DFT-r2SCAN predicts that Sc2Pt2InGa3 (Cm) has a computed SOC-corrected band gap of 0.00 eV.

DFT-r2SCAN gives Pt6Ga2B (Fm-3m) a computed SOC-corrected band gap of 0.00 eV.

DFT-r2SCAN predicts that Zr6AuIn (Pm-3) has a computed SOC-corrected band gap of 0.00 eV.

DFT-r2SCAN gives CmPO4 (P21/c) a computed SOC-corrected band gap of 3.86 eV.